Relaxed structures from a DFT study of B on Ga's site at the Ga core of the Lomer edge dislocation in GaAs (F-43m)

They can include metastable forms and reference structures, such as a clean host or a free molecule. Learned potentials proposed many of the starting structures, and made any amorphous part.

The defect in the dipole's cell (As280BGa279), relaxed in r2SCAN:
560
Lattice="19.9079 -20.1493 -2.0116 19.9108 20.1493 1.9971 0 0 16.0337" pbc="T T T"
Ga 19.952 -18.011 -0.006
As 22.042 -16.57 -0.008
As 18.074 -16.521 -0.009
Ga 20.439 -12.259 -0.01
Ga 24.431 -12.29 -0.01
Ga 16.552 -12.159 -0.013
Ga 12.632 -11.982 -0.006
As 26.509 -10.889 -0.011
As 18.532 -10.761 -0.008
As 22.451 -10.819 -0.01
As 10.617 -10.675 -0.004
As 14.645 -10.69 -0.009
Ga 8.633 -6.674 -0.003
Ga 12.6 -6.678 -0.004
Ga 16.496 -6.565 -0.006
Ga 20.366 -6.478 -0.008
Ga 24.377 -6.471 -0.009
Ga 28.468 -6.38 -0.011
Ga 32.584 -6.377 -0.012
As 10.617 -5.363 -0.004
As 6.728 -5.221 -0.003
As 14.502 -5.222 -0.007
As 18.354 -5.039 -0.007
As 22.317 -5.029 -0.008
As 26.356 -4.977 -0.01
As 34.697 -4.97 -0.013
As 30.526 -4.854 -0.012
Ga 9.398 -1.238 -0.004
Ga 11.832 -1.236 -0.004
Ga 5.554 -0.822 0.001
Ga 15.677 -0.821 -0.006
Ga 19.691 -0.741 -0.007
Ga 23.727 -0.697 -0.008
Ga 37.324 -0.699 -0.014
Ga 27.818 -0.62 -0.01
Ga 33.235 -0.619 -0.011
As 19.551 -19.409 1.997
Ga 18.292 -15.104 1.997
Ga 22.257 -15.146 1.996
As 20.327 -13.679 1.997
As 24.345 -13.742 1.995
As 16.477 -13.527 1.999
Ga 18.529 -9.367 1.998
Ga 22.453 -9.373 1.995
Ga 26.5 -9.399 1.994
Ga 10.616 -9.332 2
Ga 14.632 -9.345 1.999
As 8.607 -8.015 2.001
As 12.63 -8.024 1.999
As 16.578 -7.937 1.998
As 20.469 -7.905 1.996
As 24.462 -7.934 1.995
As 28.511 -7.878 1.994
Ga 10.618 -4.03 2
Ga 6.846 -3.86 2.001
Ga 14.387 -3.863 1.999
Ga 18.16 -3.625 1.997
Ga 22.13 -3.596 1.996
Ga 26.22 -3.52 1.994
Ga 34.831 -3.516 1.992
Ga 30.525 -3.36 1.993
As 8.794 -2.512 2.001
As 12.441 -2.512 2
As 5.123 -2.212 2.004
As 16.111 -2.213 1.998
As 20.048 -2.148 1.997
As 24.058 -2.117 1.996
As 36.993 -2.117 1.99
As 28.222 -2.023 1.994
As 32.827 -2.022 1.992
Ga 8.183 1.907 2.002
Ga 13.05 1.911 1.999
Ga 4.051 2.095 2.003
Ga 17.18 2.1 1.997
Ga 21.191 2.149 1.997
Ga 25.128 2.208 1.996
Ga 35.922 2.201 1.99
Ga 28.79 2.685 1.994
Ga 32.256 2.682 1.993
As 10.615 3.105 2
As 6.236 3.46 2.001
As 14.992 3.469 1.999
As 19.097 3.588 1.998
As 23.067 3.641 1.997
As 26.767 3.937 1.995
As 34.281 3.929 1.992
As 30.524 4.281 1.994
Ga 8.594 7.707 1.996
Ga 12.633 7.718 1.999
Ga 16.711 7.87 1.998
Ga 20.702 7.906 1.997
Ga 24.595 8.013 1.995
Ga 28.509 8.175 1.995
As 10.612 9.237 1.998
As 14.631 9.27 1.999
As 18.689 9.343 1.999
As 22.609 9.403 1.997
As 26.501 9.477 1.997
Ga 24.624 13.622 1.977
Ga 16.783 13.707 1.986
Ga 20.775 13.693 1.99
As 18.847 15.167 1.965
As 22.765 15.164 1.963
Ga 19.952 -18.011 4.001
As 22.042 -16.57 4.001
As 18.074 -16.522 4.003
Ga 20.438 -12.258 4.004
Ga 24.431 -12.29 4.001
Ga 16.551 -12.158 4.01
Ga 12.631 -11.981 4.005
As 26.51 -10.889 4
As 18.531 -10.761 4.004
As 22.451 -10.819 4.001
As 10.615 -10.674 4.005
As 14.644 -10.69 4.007
Ga 8.633 -6.672 4.005
Ga 12.601 -6.678 4.002
Ga 16.498 -6.567 4.002
Ga 20.367 -6.479 4
Ga 24.377 -6.472 3.999
Ga 28.468 -6.38 3.998
Ga 32.583 -6.377 3.997
As 10.618 -5.364 4.004
As 6.728 -5.221 4.005
As 14.504 -5.225 4.003
As 18.355 -5.039 4.001
As 22.317 -5.029 4
As 26.355 -4.977 3.998
As 34.694 -4.972 3.996
As 30.525 -4.854 3.997
Ga 9.4 -1.238 4.004
Ga 11.835 -1.238 4.005
Ga 5.556 -0.822 4.007
Ga 15.679 -0.821 4.002
Ga 1.539 -0.742 4.007
Ga 19.692 -0.742 4.001
Ga 23.727 -0.697 4
Ga 37.32 -0.701 3.995
Ga 27.818 -0.62 3.998
Ga 33.23 -0.62 3.996
As 7.751 0.528 4.006
As 13.482 0.53 4.003
As 3.676 0.692 4.008
As 17.555 0.697 4.001
As 21.585 0.747 4
As 25.621 0.819 4
As 35.427 0.815 3.995
As 29.278 1.346 3.998
As 31.765 1.344 3.997
Ga 10.616 4.631 4.005
Ga 6.4 4.904 4.006
Ga 14.832 4.913 4.003
Ga 18.884 5.013 4.002
Ga 22.849 5.058 4.002
Ga 26.677 5.311 4
Ga 34.371 5.302 3.997
Ga 30.522 5.582 3.999
As 8.579 6.207 4.005
As 12.652 6.215 4.005
As 16.795 6.417 4.004
As 20.813 6.483 4.003
As 24.663 6.637 4.001
As 28.512 6.843 4.001
As 32.535 6.835 3.997
Ga 10.615 10.742 4.004
Ga 14.649 10.767 4
Ga 18.69 10.795 4
Ga 22.61 10.804 3.997
Ga 26.504 10.836 3.994
As 16.687 12.241 3.995
As 24.552 12.245 3.987
As 12.63 12.274 4.004
As 20.671 12.268 3.996
Ga 22.977 16.538 3.994
Ga 19.023 16.565 3.992
As 21.095 18.02 3.959
As 19.55 -19.405 6.006
Ga 18.305 -15.13 6.023
Ga 22.261 -15.149 6.006
As 20.329 -13.684 6.009
As 24.344 -13.743 6.006
As 16.49 -13.543 6.017
Ga 18.529 -9.364 6.007
Ga 22.453 -9.37 6.004
Ga 26.499 -9.397 6.003
Ga 10.615 -9.331 6.009
Ga 14.629 -9.338 6.008
As 8.606 -8.014 6.01
As 12.626 -8.019 6.008
As 16.578 -7.934 6.008
As 20.47 -7.902 6.005
As 24.463 -7.932 6.003
As 28.511 -7.877 6.003
Ga 10.618 -4.03 6.008
Ga 6.846 -3.86 6.009
Ga 14.387 -3.863 6.008
Ga 18.16 -3.626 6.005
Ga 22.13 -3.597 6.004
Ga 26.22 -3.52 6.002
Ga 34.831 -3.517 6.001
Ga 30.526 -3.36 6.002
As 8.794 -2.513 6.008
As 12.441 -2.512 6.009
As 5.123 -2.212 6.01
As 16.111 -2.213 6.006
As 20.048 -2.148 6.005
As 24.058 -2.118 6.004
As 36.993 -2.117 6
As 28.222 -2.023 6.002
As 32.827 -2.023 6.001
Ga 8.183 1.907 6.011
Ga 13.05 1.911 6.008
Ga 4.052 2.095 6.012
Ga 17.179 2.1 6.005
Ga 21.191 2.148 6.005
Ga 25.127 2.208 6.004
Ga 35.922 2.201 5.999
Ga 28.79 2.684 6.003
Ga 32.257 2.681 6.001
As 10.615 3.105 6.01
As 6.236 3.46 6.011
As 14.992 3.469 6.007
As 19.097 3.588 6.006
As 23.067 3.641 6.005
As 26.767 3.936 6.003
As 34.281 3.929 6.001
As 30.524 4.279 6.002
Ga 8.595 7.707 6.014
Ga 12.636 7.722 6.01
Ga 16.713 7.874 6.007
Ga 20.703 7.911 6.005
Ga 24.593 8.019 6.004
Ga 28.501 8.184 6.003
As 10.613 9.238 6.011
As 14.635 9.277 6.008
As 18.69 9.35 6.007
As 22.608 9.411 6.004
As 26.493 9.492 6.003
Ga 24.638 13.6 6.003
Ga 16.773 13.693 6.007
Ga 20.774 13.686 6.006
As 18.83 15.14 6.006
As 22.782 15.13 6.005
Ga 19.984 -18.053 8.033
As 18.098 -16.559 8.036
As 22.037 -16.57 8.011
Ga 20.44 -12.255 8.01
Ga 24.429 -12.289 8.01
Ga 16.549 -12.152 8.012
Ga 12.632 -11.981 8.012
As 26.509 -10.888 8.008
As 18.532 -10.759 8.011
As 22.452 -10.816 8.008
As 10.617 -10.674 8.013
As 14.642 -10.685 8.011
Ga 8.633 -6.674 8.014
Ga 12.599 -6.676 8.012
Ga 16.496 -6.564 8.012
Ga 20.366 -6.477 8.009
Ga 24.377 -6.47 8.007
Ga 28.468 -6.379 8.007
Ga 32.584 -6.377 8.006
As 10.616 -5.362 8.014
As 6.727 -5.221 8.013
As 14.501 -5.222 8.014
As 18.354 -5.038 8.01
As 22.317 -5.028 8.009
As 26.356 -4.976 8.007
As 34.697 -4.97 8.006
As 30.526 -4.853 8.006
Ga 9.398 -1.238 8.012
Ga 11.833 -1.237 8.013
Ga 5.554 -0.823 8.013
Ga 15.677 -0.821 8.01
Ga 19.691 -0.742 8.01
Ga 23.727 -0.698 8.008
Ga 37.323 -0.7 8.005
Ga 27.818 -0.62 8.007
Ga 33.234 -0.62 8.005
As 7.747 0.526 8.014
As 13.481 0.531 8.012
As 3.672 0.687 8.015
As 17.554 0.696 8.009
As 21.585 0.747 8.009
As 25.622 0.818 8.008
As 35.429 0.816 8.004
As 29.281 1.345 8.006
As 31.768 1.343 8.005
Ga 10.61 4.628 8.018
Ga 6.382 4.883 8.031
Ga 14.83 4.913 8.011
Ga 18.884 5.013 8.01
Ga 22.85 5.058 8.008
Ga 26.679 5.309 8.008
Ga 34.375 5.3 8.006
Ga 30.524 5.581 8.005
As 8.568 6.197 8.021
As 12.649 6.213 8.013
As 16.794 6.417 8.01
As 20.813 6.483 8.008
As 24.664 6.636 8.007
As 28.514 6.843 8.004
As 32.538 6.833 8.006
Ga 10.617 10.745 8.014
Ga 14.649 10.767 8.016
Ga 18.69 10.795 8.013
Ga 22.61 10.804 8.011
Ga 26.503 10.836 8.013
As 16.687 12.241 8.019
As 24.552 12.245 8.019
As 12.631 12.276 8.013
As 20.671 12.268 8.015
Ga 22.977 16.538 8.016
Ga 19.024 16.565 8.021
As 21.095 18.019 8.05
Ga 1.543 -0.728 8.094
As 19.763 -19.559 10.014
Ga 18.295 -15.109 10.014
Ga 22.255 -15.146 10.014
As 20.326 -13.678 10.014
As 24.343 -13.744 10.012
As 16.481 -13.53 10.016
Ga 18.53 -9.364 10.015
Ga 22.453 -9.37 10.012
Ga 26.499 -9.397 10.011
Ga 10.617 -9.332 10.017
Ga 14.63 -9.338 10.015
As 8.608 -8.017 10.017
As 12.627 -8.02 10.016
As 16.578 -7.935 10.016
As 20.47 -7.902 10.014
As 24.463 -7.931 10.012
As 28.51 -7.877 10.011
Ga 10.617 -4.03 10.018
Ga 6.851 -3.868 10.019
Ga 14.381 -3.858 10.019
Ga 18.158 -3.624 10.014
Ga 22.129 -3.596 10.013
Ga 26.22 -3.52 10.011
Ga 34.836 -3.517 10.01
Ga 30.528 -3.359 10.011
As 8.792 -2.514 10.015
As 12.433 -2.505 10.024
As 5.13 -2.22 10.013
As 16.108 -2.212 10.015
As 20.047 -2.147 10.014
As 24.057 -2.117 10.012
As 36.999 -2.111 10.013
As 28.223 -2.023 10.011
As 32.835 -2.021 10.01
Ga 8.151 1.9 10.028
Ga 13.043 1.913 10.016
Ga 17.178 2.1 10.014
Ga 21.191 2.148 10.013
Ga 25.129 2.208 10.012
Ga 35.929 2.198 10.011
Ga 28.796 2.681 10.012
Ga 32.262 2.682 10.007
As 10.604 3.099 10.021
As 6.188 3.426 10.036
As 14.99 3.469 10.015
As 19.096 3.587 10.014
As 23.068 3.641 10.013
As 26.772 3.934 10.012
As 34.289 3.926 10.01
As 30.528 4.279 10.009
Ga 8.594 7.708 10.021
Ga 12.633 7.719 10.017
Ga 16.711 7.87 10.015
Ga 20.702 7.906 10.013
Ga 24.595 8.013 10.012
Ga 28.509 8.175 10.01
As 10.612 9.238 10.018
As 14.631 9.27 10.016
As 18.689 9.343 10.015
As 22.609 9.403 10.011
As 26.501 9.477 10.01
Ga 24.624 13.622 10.029
Ga 16.783 13.707 10.028
Ga 20.775 13.694 10.021
As 18.847 15.166 10.047
As 22.765 15.164 10.047
Ga 3.972 2.015 10.067
Ga 19.985 -18.054 11.995
As 18.099 -16.56 11.992
As 22.038 -16.571 12.015
Ga 20.44 -12.255 12.017
Ga 24.429 -12.288 12.014
Ga 16.549 -12.152 12.019
Ga 12.632 -11.981 12.02
As 26.509 -10.888 12.015
As 18.532 -10.759 12.019
As 22.451 -10.816 12.016
As 10.617 -10.674 12.021
As 14.642 -10.685 12.02
Ga 8.637 -6.677 12.022
Ga 12.601 -6.677 12.02
Ga 16.497 -6.564 12.02
Ga 20.366 -6.477 12.017
Ga 24.376 -6.47 12.016
Ga 28.468 -6.379 12.015
Ga 32.583 -6.378 12.014
As 10.618 -5.364 12.021
As 6.732 -5.226 12.022
As 14.503 -5.223 12.021
As 18.354 -5.038 12.018
As 22.317 -5.028 12.017
As 26.356 -4.976 12.015
As 34.696 -4.972 12.013
As 30.526 -4.854 12.014
Ga 9.362 -1.231 12.021
Ga 11.808 -1.221 12.022
B 1.433 -0.776 12.024
Ga 5.45 -0.832 12.024
Ga 15.673 -0.82 12.019
Ga 19.69 -0.741 12.018
Ga 23.728 -0.697 12.017
Ga 37.39 -0.702 12.012
Ga 27.82 -0.62 12.015
Ga 33.256 -0.62 12.013
As 3.413 0.516 12.024
As 7.681 0.515 12.023
As 13.474 0.532 12.02
As 17.551 0.696 12.018
As 21.585 0.747 12.017
As 25.623 0.819 12.017
As 35.476 0.806 12.011
As 29.292 1.339 12.015
As 31.783 1.344 12.013
Ga 10.61 4.628 12.021
Ga 6.386 4.885 12.023
Ga 14.829 4.912 12.02
Ga 18.884 5.011 12.018
Ga 22.85 5.057 12.017
Ga 26.679 5.308 12.015
Ga 34.373 5.301 12.013
Ga 30.525 5.579 12.014
As 8.568 6.198 12.022
As 12.648 6.212 12.021
As 16.794 6.415 12.019
As 20.813 6.481 12.017
As 24.665 6.634 12.015
As 28.515 6.84 12.014
As 32.538 6.834 12.013
Ga 10.615 10.744 12.022
Ga 14.644 10.76 12.02
Ga 18.69 10.788 12.02
Ga 22.611 10.795 12.017
Ga 26.514 10.822 12.014
As 16.682 12.228 12.02
As 24.562 12.223 12.014
As 12.63 12.274 12.021
As 20.672 12.257 12.017
Ga 19.054 16.611 12.068
Ga 22.966 16.582 12.067
As 21.133 18.153 12.24
As 19.551 -19.406 14.023
Ga 18.305 -15.129 14.004
Ga 22.262 -15.149 14.02
As 20.329 -13.685 14.018
As 24.344 -13.743 14.018
As 16.49 -13.543 14.014
Ga 18.53 -9.364 14.023
Ga 22.453 -9.37 14.021
Ga 26.499 -9.398 14.019
Ga 10.617 -9.332 14.026
Ga 14.63 -9.338 14.024
As 8.608 -8.017 14.027
As 12.627 -8.02 14.025
As 16.578 -7.935 14.023
As 20.47 -7.902 14.022
As 24.463 -7.932 14.02
As 28.51 -7.878 14.019
Ga 10.617 -4.03 14.025
Ga 6.851 -3.868 14.025
Ga 14.381 -3.858 14.023
Ga 18.158 -3.625 14.022
Ga 22.129 -3.596 14.021
Ga 26.22 -3.52 14.02
Ga 34.837 -3.517 14.017
Ga 30.528 -3.359 14.018
As 8.792 -2.515 14.027
As 12.433 -2.505 14.02
As 5.13 -2.221 14.035
As 16.108 -2.212 14.023
As 20.047 -2.147 14.022
As 24.057 -2.117 14.021
As 37 -2.111 14.011
As 28.223 -2.023 14.02
As 32.835 -2.02 14.016
Ga 8.151 1.901 14.018
Ga 13.043 1.912 14.023
Ga 3.973 2.014 13.981
Ga 17.178 2.1 14.022
Ga 21.191 2.148 14.021
Ga 25.129 2.208 14.021
Ga 35.93 2.198 14.012
Ga 28.796 2.681 14.017
Ga 32.263 2.681 14.019
As 10.604 3.099 14.022
As 6.188 3.426 14.01
As 14.989 3.468 14.024
As 19.096 3.587 14.022
As 23.068 3.64 14.022
As 26.772 3.933 14.018
As 34.289 3.926 14.016
As 30.529 4.278 14.018
Ga 8.594 7.708 14.023
Ga 12.632 7.718 14.024
Ga 16.71 7.869 14.023
Ga 20.702 7.903 14.022
Ga 24.596 8.012 14.02
Ga 28.509 8.175 14.019
As 10.612 9.238 14.025
As 14.631 9.269 14.024
As 18.689 9.341 14.023
As 22.61 9.4 14.021
As 26.501 9.478 14.02
Ga 24.649 13.585 14.02
Ga 16.767 13.686 14.024
Ga 20.777 13.677 14.022
As 18.83 15.129 14.023
As 22.792 15.109 14.022
As 21.136 18.153 15.801
Ga 1.543 -0.73 15.953
As 7.747 0.527 16.032
As 13.481 0.531 16.027
As 3.671 0.687 16.033
As 17.554 0.697 16.026
As 21.585 0.747 16.026
As 25.622 0.819 16.026
As 35.43 0.816 16.018
As 29.281 1.346 16.024
As 31.768 1.344 16.023
Ga 10.61 4.627 16.025
Ga 6.382 4.883 16.016
Ga 14.829 4.912 16.028
Ga 18.884 5.011 16.027
Ga 22.85 5.057 16.026
Ga 26.68 5.308 16.023
Ga 34.375 5.299 16.02
Ga 30.526 5.579 16.022
As 8.568 6.196 16.023
As 12.648 6.212 16.028
As 16.794 6.415 16.028
As 20.813 6.481 16.027
As 24.665 6.634 16.024
As 28.516 6.84 16.024
As 32.539 6.833 16.021
Ga 10.615 10.744 16.029
Ga 14.644 10.76 16.029
Ga 18.69 10.788 16.027
Ga 22.611 10.795 16.025
Ga 26.514 10.822 16.027
As 16.682 12.228 16.028
As 24.562 12.223 16.026
As 12.63 12.274 16.029
As 20.672 12.256 16.027
Ga 19.056 16.613 15.977
Ga 22.967 16.581 15.977
